DFT results

[MS-B86bl] tetragonal Zr2PdSb3 (zirconium palladium antimonide) (space group P-4m2), (001) plane strained biaxially by -1.5%: cell volume per atom = 21.9 A^3/atom
[AM05] tetragonal LiSr2AgO4 (lithium strontium silver oxide) (space group P4/mmm): reciprocal of the direction-averaged inverse hole effective mass = 0.978 m_0, Voigt–Reuss–Hill shear modulus = 53.58 GPa, isotropic Young's modulus in the Voigt–Reuss–Hill (VRH) scheme = 134.7 GPa, elastic constant C11 = 233.9 GPa, elastic constant C12 = 46.24 GPa
[r²SCAN] A-gadolinium(III) oxide, [1-100]–[0001] shear strain: +3.38%: maximum local spin moment = 6.906 μ_B, strain energy = 4.104 meV per atom, shear stress component = 2.747 GPa
[GGA-PBEsol] rhombohedral SrAu4P2 (strontium gold phosphide) (space group R-3m) (remark: without LO-TO splitting): top zone-centre optical mode = 226 cm^-1
[GGA-PBEsol] tetragonal Ca2WSeO8 (space group I-4): formation enthalpy = -2.22 eV/atom
[PBEsol+DMFT] orthorhombic W-Mo-Pt compound WMoPt2 (space group Pmm2): maximum PM-phase persistent d-shell moment = 0.098 μ_B, max. d-shell μ_inst = 1.740 μ_B, mass enhancement factor = 1.043
[GGA-PBEsol] VW3CN3 (space group P-6m2): elastic constant C33 = 911.9 GPa, elastic constant C44 = 220.4 GPa, Poisson's ratio (Hill) = 0.232, speed of sound (longitudinal, polycrystalline) = 7.240 km s⁻¹, polycrystalline transverse sound velocity = 4.278 km s⁻¹, Debye temperature (elastic) = 661.3 K
[rSCAN] Ca4PBiO (space group I4mm) (remark: doubtful: it includes the strain energy of another functional's geometry): formation enthalpy = -1.80 eV/atom
[rVV10] trigonal TiPt2S3Se3 (space group P3m1): near-Fermi-level density of states (DOS, window half-width ≈ 0.2 eV) = 0.179 states/eV per atom, Voigt–Reuss–Hill shear modulus = 25.84 GPa, isotropic Young's modulus in the Voigt–Reuss–Hill (VRH) scheme = 64.90 GPa, elastic constant C11 = 139.8 GPa, elastic constant C12 = 43.44 GPa, elastic constant C13 = 25.14 GPa
[HSE06+D3(BJ)] monoclinic InGaTe3 (indium gallium telluride) (space group P21/m): formation enthalpy = -0.26 eV/atom
[SevenNet-0 (machine-learned potential)] NbV2CN2 (space group Amm2): Voigt–Reuss–Hill shear modulus = 111.5 GPa, isotropic Young's modulus in the Voigt–Reuss–Hill (VRH) scheme = 300.4 GPa, Poisson's ratio (Hill) = 0.347, speed of sound (longitudinal, polycrystalline) = 8.431 km s⁻¹, polycrystalline transverse sound velocity = 4.078 km s⁻¹, Debye temperature (elastic) = 640.0 K
[GGA-PBEsol] monoclinic RbKS6 (rubidium potassium sulfide) (space group C2/m): formation enthalpy = -0.40 eV/atom
[r²SCAN] monoclinic Sr3Mg2CoO6 (strontium magnesium cobalt oxide) (space group C2): calculated band gap Eg = 1.20 eV
[HSE06] monoclinic Mg3Ge2CN6 (space group C2/m): calculated band gap Eg = 2.67 eV
[rVV10] cubic Ta3PtN (tantalum platinum nitride) (space group Pm-3m): formation enthalpy = -0.65 eV/atom
[GGA-PBEsol] rhombohedral LaAuSeTe (space group R-3m): near-Fermi-level density of states (DOS, window half-width ≈ 0.2 eV) = 0.038 states/eV per atom
[r²SCAN] tetragonal NdRuSi3 (neodymium ruthenium silicide) (space group I4mm): formation enthalpy = -0.72 eV/atom
[GGA-PBEsol] cubic Fe (elemental iron) (space group Fm-3m), under 7.5 GPa (remark: doubtful): calculated band gap Eg = 0.00 eV; vs measured: Fe (Im-3m) at ambient pressure: band gap = 0 eV (a metal, no gap)
[DD-RSH-CAM] trigonal BaCa2Br6 (barium calcium bromide) (space group P-31m), -1.2% [0001] uniaxial strain: calculated minimum vertical band gap = 7.581 eV
[HSE06] monoclinic Mg2Sb2S4BrCl (space group Cm): calculated band gap Eg = 2.63 eV
[GGA-PBEsol] Mg2STe (space group R3m): lowest ω_opt(Γ) (< 0 if imaginary) = 26.16 cm^-1
[HSE06] Mg3Co2Ga (space group P4/mmm) (remark: doubtful: it relaxed to a cell whose proportions differ from the given one's by over 8%): polycrystalline transverse sound velocity = 2.878 km s⁻¹, Debye temperature (elastic) = 368.2 K
[GGA-PBEsol] monoclinic ZrTi3Si4 (zirconium titanium silicide) (space group Cm) (remark: doubtful: it relaxed to a cell whose proportions differ from the given one's by over 8%): cell volume per atom = 15.3 A^3/atom
[HSE06] tetragonal LiBaAs (lithium barium arsenide) (space group P4/nmm): calculated minimum vertical band gap = 0.828 eV